Computed values

PBEsol+D3(BJ) predicts that Au<sub>2</sub>CdZn (space group P4/mmm) (relaxed from Cmmm) (remark: doubtful: it includes the strain energy of another functional's geometry) has an energy per atom referenced to the P4/mmm structure of 51.78 meV atom⁻¹.
HSE06 gives Ca<sub>2</sub>Pt<sub>2</sub>GaSn<sub>3</sub> (space group Cm) (under an applied pressure of 0.5 GPa) a cell volume per atom of 21.7 A^3/atom.